1. elementary step SiH2I2* → SiHI2* + H* on CoSi2(111) (Si termination) with 1,4-diisopropyl-1,4-diazabutadiene pre-adsorbed at 0.7 per nm², 1.49 nm² cell, iPr-dad: 1,4-diisopropyl-1,4-diazabutadiene: harmonic transition-state theory on RPBE//rev-vdW-DF2 (remark: the saddle is mainly another motion than the bond's breaking) base-10 logarithm of the per-site reverse rate constant in s⁻¹ at 300 °C and unit coverages 1.0, log10 of the reactive sticking coefficient at 300 °C, neglecting site blocking by the layer -10.2
2. Al(CH3)3* → Al(CH3)2* + CH3* step on a mixed Al/Ni-terminated NiAl(110) slab carrying 3.2 co-adsorbed PF3 per nm², cell cross-section 0.94 nm^2: harmonic transition-state theory on RPBE//rev-vdW-DF2 base-10 logarithm of the per-site reverse rate constant in s⁻¹ at 300 °C and unit coverages 4.7, log10 of the reactive sticking coefficient at 300 °C, neglecting site blocking by the layer -19.4
3. Ru(C2H5)Cl(CO)3* dissociation into RuCl(CO)3* and C2H5* on the Al/Ru-terminated RuAl(110) surface: harmonic transition-state theory on RPBE//rev-vdW-DF2 base-10 logarithm of the per-site reverse rate constant in s⁻¹ at 300 °C and unit coverages -1.2
4. reaction Si3H8* → SiH3SiH2* + SiH3* on Ru/Si-terminated CsCl-type RuSi(110) precovered with 2.1 tmm per nm², 0.97 nm² cell, tmm: trimethylenemethane: harmonic transition-state theory on rev-vdW-DF2 (remark: this method missed its lab check on clean surfaces' barriers; a bond is so stretched that an adsorbate may be little more than its pieces; the barrier may be far too high, as the path may not begin at the reactant's lowest pose; the layer rearranges into a higher form than its reference, and a lower one may exist) base-10 logarithm of the per-site reverse rate constant in s⁻¹ at 300 °C and unit coverages -8.6
5. Si3H8* + Br* → SiH3SiH2SiH2* + HBr* step on Si-terminated MoSi2(112) (tetragonal phase) at 6.5 nm⁻² Br precoverage, cell cross-section 1.24 nm^2: harmonic transition-state theory on RPBE//rev-vdW-DF2 (remark: the surface itself rearranges; the layer rearranges into a higher form than its reference, and a lower one may exist; the layer has a lower arrangement that the search missed; the barrier may be too high, as the path starts above the reactants' lowest state) base-10 logarithm of the per-site reverse rate constant in s⁻¹ at 300 °C and unit coverages -5.2
6. the reaction Si3H8* → SiH3SiHSiH3* + H* on Ni/Si-terminated NiSi(010) (axes b < a < c): harmonic transition-state theory on RPBE//rev-vdW-DF2 (remark: the surface itself rearranges; an adsorbate has partly split; further bonds break past the saddle) base-10 logarithm of the per-site reverse rate constant in s⁻¹ at 300 °C and unit coverages 5.4
7. the reaction AlI3* + NiCl2* → AlClI3* + NiCl* on Al-terminated Ni2Al3(10-11): harmonic transition-state theory on rev-vdW-DF2 (remark: this method missed its lab check on barriers; an adsorbate has partly split; further bonds break past the saddle) base-10 logarithm of the per-site reverse rate constant in s⁻¹ at 300 °C and unit coverages 5.4
8. elementary step Si3H8* → SiH3SiH2* + SiH3* on the Si-terminated tetragonal WSi2(112) slab bearing 14.5 additional Si adatoms per nm², cell cross-section 1.24 nm^2: harmonic transition-state theory on rev-vdW-DF2 (remark: this method missed its lab check on clean surfaces' barriers; an adsorbed state may be short-lived; the surface itself rearranges; the layer rearranges into a lower form than its reference; the search may have missed a lower arrangement of the layer) base-10 logarithm of the per-site reverse rate constant in s⁻¹ at 300 °C and unit coverages -8.8
9. CH* → C* + H* on Si/Ti-terminated Ti5Si3(0001): harmonic transition-state theory on optB88-vdW//rev-vdW-DF2 (remark: the same calculation in rev-vdW-DF2 missed its lab check on barriers; the program warned about an electronic state; an adsorbed atom has sunk below the surface) base-10 logarithm of the per-site reverse rate constant in s⁻¹ at 300 °C and unit coverages -21.0
10. CH2C* dissociating to CHC* + H* on Al/Cu-terminated θ-CuAl2(101): harmonic transition-state theory on rev-vdW-DF2 (remark: this method missed its lab check on barriers) base-10 logarithm of the per-site reverse rate constant in s⁻¹ at 300 °C and unit coverages 6.6
11. reaction Rh(acac)3* → Rh(CH3C(O)CHC(CH2)O)(acac)2* + H* on Rh(111) predosed with 23.5 B per nm², 1.57 nm² cell, acac: acetylacetonate: harmonic transition-state theory on rev-vdW-DF2 (remark: this method missed its lab check on clean surfaces' barriers; the surface itself rearranges; the layer rearranges into a lower form than its reference; the layer has a lower arrangement that the search missed; the search may have missed a lower arrangement of the layer) base-10 logarithm of the per-site reverse rate constant in s⁻¹ at 300 °C and unit coverages -19.7
12. elementary step SiH3Cl(ads) → SiH3(ads) + Cl(ads) on CO-precovered (5.7 nm⁻²) δ-Ni2Si(100) with Ni termination, indexed in the b < a < c setting, cell cross-section 1.05 nm^2: harmonic transition-state theory on optB88-vdW//rev-vdW-DF2 (remark: the same calculation in rev-vdW-DF2 missed its lab check on clean surfaces' barriers; the layer rearranges into a higher form than its reference, and a lower one may exist; the barrier may be too high, as the path starts above the reactants' lowest state; no saddle was found on the path) base-10 logarithm of the per-site reverse rate constant in s⁻¹ at 300 °C and unit coverages 5.9
13. the reaction SiH3Cl* → SiH3* + Cl* on Si-terminated NbSi2(10-12) precovered with 7.8 CH3O per nm², 1.53 nm² cell: harmonic transition-state theory on r2SCAN+rVV10//rev-vdW-DF2 (remark: the same calculation in rev-vdW-DF2 missed its lab check on clean surfaces' barriers; the surface itself rearranges; the layer rearranges into a higher form than its reference, and a lower one may exist; the saddle has no imaginary mode on a rigid slab; the barrier may be too low, as DFT didn't follow the whole path) base-10 logarithm of the per-site reverse rate constant in s⁻¹ at 300 °C and unit coverages -0.6
14. the reaction SiH2Cl2* → SiH2Cl* + Cl* on Si-terminated TaSi2(10-12) precovered with 9.2 Cl per nm², 1.53 nm² cell: harmonic transition-state theory on RPBE//rev-vdW-DF2 (remark: the surface itself rearranges; the layer rearranges into a higher form than its reference, and a lower one may exist; an adsorbed state may be short-lived; the layer has a lower arrangement that the search missed; counts from the reactant's rearranged layer; the top may be too high, as its layer is in a higher form than the reactant's; may include a further rebuilding of the surface; the layer is metastable; only an estimate, as no saddle converged) base-10 logarithm of the per-site reverse rate constant in s⁻¹ at 300 °C and unit coverages -0.2
15. reaction Ru(C2H5)Cp(CO)2* + O* → Ru(C2H4)Cp(CO)2* + OH* on Ru(10-11): harmonic transition-state theory on r2SCAN+rVV10//rev-vdW-DF2 (remark: the same calculation in rev-vdW-DF2 missed its lab check on barriers; a ligand is bound by another atom than usual; an adsorbate's ring lies on the surface, and has nearly left its metal; the barrier may be far too high, as the path may not begin at the reactant's lowest pose; only an estimate, as no saddle converged; further bonds break past the saddle) base-10 logarithm of the per-site reverse rate constant in s⁻¹ at 300 °C and unit coverages -8.4
16. Al(CH3)3* + ZrI4* → Al(CH3)3I* + ZrI3* on the Al-terminated (110) surface of D0₂₃ ZrAl3: harmonic transition-state theory on optB88-vdW//rev-vdW-DF2 (remark: the same calculation in rev-vdW-DF2 missed its lab check on barriers; an adsorbate has partly split; close to its periodic image, so may depend on the cell's size; the path's real top is probably higher; only an estimate, as no saddle converged) base-10 logarithm of the per-site reverse rate constant in s⁻¹ at 300 °C and unit coverages -0.3
17. dissociation of adsorbed H2 into 2 H adatoms on Mo(321) with N(CH3)2 preadsorbed at 3.6 nm⁻², cell cross-section 1.11 nm^2: harmonic transition-state theory on RPBE//rev-vdW-DF2 base-10 logarithm of the per-site reverse rate constant in s⁻¹ at 300 °C and unit coverages 2.3, log10 of the reactive sticking coefficient at 300 °C, neglecting site blocking by the layer -1.4
18. reaction CuH* + H* → Cu* + H2* on Al/Cu-terminated η2-CuAl(001) (axes b < c < a): harmonic transition-state theory on rev-vdW-DF2 (remark: this method missed its lab check on barriers; the saddle is only one stage's, and another may be higher; DFT didn't follow the whole path) base-10 logarithm of the per-site reverse rate constant in s⁻¹ at 300 °C and unit coverages 10.8
19. SiHCl3* dissociation into SiCl3* and H* on Si-terminated Mo3Si(110) with 8.9 preadsorbed C atoms per nm², cell cross-section 1.35 nm^2: harmonic transition-state theory on r2SCAN+rVV10//rev-vdW-DF2 (remark: the same calculation in rev-vdW-DF2 missed its lab check on clean surfaces' barriers; the surface itself rearranges; an adsorbed state may be short-lived; may include a further rebuilding of the surface) base-10 logarithm of the per-site reverse rate constant in s⁻¹ at 300 °C and unit coverages -2.2
20. dissociation of adsorbed AlCl3 into adsorbed AlCl2 and Cl on AlCl-precovered Ir(111) (4.8 AlCl per nm²), cell cross-section 1.03 nm^2: harmonic transition-state theory on optB88-vdW//rev-vdW-DF2 (remark: the same calculation in rev-vdW-DF2 missed its lab check on clean surfaces' barriers) base-10 logarithm of the per-site reverse rate constant in s⁻¹ at 300 °C and unit coverages 10.6, log10 of the reactive sticking coefficient at 300 °C, neglecting site blocking by the layer 0.0
21. reaction Si3H8* → SiH3SiHSiH3* + H* on Si-terminated IrSi(011) (axes b < a < c) precovered with 4.4 PF3 per nm², cell cross-section 1.57 nm^2: harmonic transition-state theory on rev-vdW-DF2 (remark: this method missed its lab check on clean surfaces' barriers; an adsorbate has partly split) base-10 logarithm of the per-site reverse rate constant in s⁻¹ at 300 °C and unit coverages -3.8
22. the reaction Sc(Me-amd)Cp2* → Sc(Me-amd)(Cp)* + (Cp)* on Sc/Si-terminated ScSi(010) (axes c < a < b), Me-amd: N,N'-dimethylacetamidinate: harmonic transition-state theory on RPBE//rev-vdW-DF2 base-10 logarithm of the per-site reverse rate constant in s⁻¹ at 300 °C and unit coverages 1.0, log10 of the reaction probability per incident gas molecule at 300 °C -9.5
23. the reaction AlH(CH3)2* → AlH(CH3)* + CH3* on Al/Sc-terminated Al3Sc(111) precovered with 8.6 Br per nm², 1.16 nm² cell: harmonic transition-state theory on RPBE//rev-vdW-DF2 (remark: an adsorbed state may be short-lived; no saddle, and the path may rise further) base-10 logarithm of the per-site reverse rate constant in s⁻¹ at 300 °C and unit coverages 13.1
24. surface reaction SiCl4* → SiCl3* + Cl* over PtSi(011), Si-terminated, axes b < a < c, with a preadsorbed Pt density of 10.1 per nm², cell cross-section 1.58 nm^2: harmonic transition-state theory on optB88-vdW//rev-vdW-DF2 (remark: the same calculation in rev-vdW-DF2 missed its lab check on clean surfaces' barriers; the surface itself rearranges; an adsorbed state may be short-lived) base-10 logarithm of the per-site reverse rate constant in s⁻¹ at 300 °C and unit coverages -4.6
25. the reaction Cl2* → 2 Cl* on Si-terminated C49-TiSi2(021) (axes a < c < b): harmonic transition-state theory on RPBE//rev-vdW-DF2 (remark: no saddle, as the path falls straight to the products; a reactant or product has no intact minimum) base-10 logarithm of the per-site reverse rate constant in s⁻¹ at 300 °C and unit coverages -20.9
26. decomposition of adsorbed Mo(NH3)(CO)4 to adsorbed Mo(CO)4 and NH3 over the Mo/N-terminated (001) surface of β-Mo2N: harmonic transition-state theory on r2SCAN+rVV10//rev-vdW-DF2 (remark: the same calculation in rev-vdW-DF2 missed its lab check on barriers; a bond is so stretched that an adsorbate may be little more than its pieces; a ligand is bound by another atom than usual; the program warned about an electronic state; only an estimate, as no saddle converged) base-10 logarithm of the per-site reverse rate constant in s⁻¹ at 300 °C and unit coverages 8.8
27. SiH3CH3* dissociation to CH3* and SiH3* on Co–Si-terminated CoSi(100) with an adlayer of 20.5 Co atoms nm⁻², cell cross-section 1.17 nm^2: harmonic transition-state theory on rev-vdW-DF2 (remark: this method missed its lab check on clean surfaces' barriers; an adsorbed state may be short-lived; the path may rise further; only an estimate, as no saddle converged; further bonds break past the saddle) base-10 logarithm of the per-site reverse rate constant in s⁻¹ at 300 °C and unit coverages 6.0
28. the reaction Cu(hfac)2* + H* → Cu(hfac)* + Hhfac* on Cu(111), Hhfac: hexafluoroacetylacetone (enol), hfac: hexafluoroacetylacetonate: harmonic transition-state theory on rev-vdW-DF2 (remark: this method missed its lab check on barriers; a lower path, on which other bonds change too, may exist; only an estimate, as no saddle converged) base-10 logarithm of the per-site reverse rate constant in s⁻¹ at 300 °C and unit coverages 6.0
29. reaction RhF5* → RhF4* + F* on Si-terminated MnP-type RhSi(011) (axes b < a < c) precovered with 7.6 F per nm², cell cross-section 1.58 nm^2: harmonic transition-state theory on optB88-vdW//rev-vdW-DF2 (remark: the same calculation in rev-vdW-DF2 missed its lab check on clean surfaces' barriers; the surface itself rearranges; an adsorbed state may be short-lived; the layer rearranges into a higher form than its reference, and a lower one may exist; the search may have missed a lower arrangement of the layer) base-10 logarithm of the per-site reverse rate constant in s⁻¹ at 300 °C and unit coverages -17.0
30. reaction H2* → 2 H* on Al-terminated Al3Ti(110) precovered with 21.4 H per nm², cell cross-section 1.4 nm^2: harmonic transition-state theory on optB88-vdW//rev-vdW-DF2 (remark: the same calculation in rev-vdW-DF2 missed its lab check on clean surfaces' barriers; the surface itself rearranges; the barrier may be too high, as the path starts above the reactants' lowest state; the layer rearranges into a higher form than its reference, and a lower one may exist; DFT didn't follow the whole path) base-10 logarithm of the per-site reverse rate constant in s⁻¹ at 300 °C and unit coverages 0.9
31. reaction NiCp(NO)* → Ni(NO)* + (Cp)* on Ni(111): harmonic transition-state theory on r2SCAN+rVV10//rev-vdW-DF2 (remark: the same calculation in rev-vdW-DF2 missed its lab check on barriers; a ligand is bound by another atom than usual; only an estimate, as no saddle converged) base-10 logarithm of the per-site reverse rate constant in s⁻¹ at 300 °C and unit coverages 5.7
32. H-transfer step from adsorbed CH3CH(CH3)OH to the Pt(111) surface, CH3CH(CH3)OH* → CH3CH(CH2)OH* + H*: harmonic transition-state theory on RPBE//rev-vdW-DF2 base-10 logarithm of the per-site reverse rate constant in s⁻¹ at 300 °C and unit coverages 5.6, log10 of the reaction probability per incident gas molecule at 300 °C -14.1